* Rb4K8SbAsBi2 in Imm2: vdW-DF2 (remark: doubtful: it includes the strain energy of another functional's geometry) excess enthalpy over a mechanical mixture of P-6m2 Rb2K4SbBi and P-6m2 Rb2K4AsBi -0.450 meV atom⁻¹